Q: What does MACE-MPA-0 (machine-learned potential) give for neutral interstitial Au (Au_i) in sodium aurate (space group P21/m) (pure-element reservoirs, 32-atom supercell)?
A: The formation energy is 1.62 eV.

Q: What does DFT (r2SCAN) give for Cu substituting for Al in NiAl2O4 (space group I41/amd) (1 in 8)?
A: The density of states within about 0.4 eV of the Fermi level is 0.202 states/eV per atom, the spin polarisation near the Fermi level is -39.32 %, the net spin moment of the cell is 8.372 μB and the largest spin moment on one atom is 1.746 μB.